[DFT (PBEsol)] α-cristobalite SiO₂(101) surface with 4.9 single silanol groups per nm², band of the torsion of OH bonded to Si (one mode per cell) at the reacting site before the step Hf-O-H* + InMe3 → Hf-O-InMe2* + CH4 (earlier: HfCl4 binds at O-H and loses Cl as HCl, then H2O replaces the grafted group's Cl with OH, releasing HCl (three times)), 1.6 nm² per periodic cell (remark: not checked against measurements): infrared intensity (per cell, field normal to the surface) = 4.4 km/mol